Relaxed structures from a DFT study of the gas-phase protolysis RuHCl(CO)3 + H2 → RuH2(CO)3 + HCl

They can include metastable forms and fragments. Learned potentials proposed many of the starting structures.

The products' complex (3 C, 1 Cl, 3 H, 3 O and 1 Ru atoms, singlet), relaxed in ωB97X-D3(BJ):
11
pbc="F F F"
Ru 0.002 0.155 -0.093
C -1.661 -0.115 -1.042
O -2.651 -0.168 -1.6
C 1.151 -0.797 -1.351
O 1.826 -1.286 -2.13
C 1.413 1.025 0.903
O 2.196 1.629 1.466
Cl -0.336 -1.786 1.578
H 0.11 1.425 -1.007
H -0.95 1.104 0.856
H -1.099 -1.188 2.42
